Calculated properties

Within rVV10, Hf₂SnSSe₅ (space group #8) (uniaxial strain ε = +1% along [010]) is found to have a volume of 26.0 Å³ per atom.

Mn₂N (space group #194) (under 2 GPa pressure) was studied in PET-OMat-S (machine-learned potential), where its volume equals 8.7 Å³ per atom.

Within PET-OMAD-S (machine-learned potential), Ga2S2Te (space group I41md) (-1.5% uniaxial strain along [100]) is found to have a volume of 24.8 Å³ per atom.

Ca3NF3 (space group P21/m) was studied in r2SCAN, where its volume equals 15.1 Å³ per atom.